We ran r2SCAN on H interstitial defect in amorphous InGaZnO₄, cooling rate = 270 K/ps (charge -1, with H bonded to In at 1.85 Å, In at 1.93 Å, and 2.48 Å from the nearest O) (remark: a learned potential made the glass; this method's wavenumbers just missed their lab check) and found that its highest harmonic vibrational frequency of H is 1598 cm^-1 and its Bader charge on H is -0.47 e.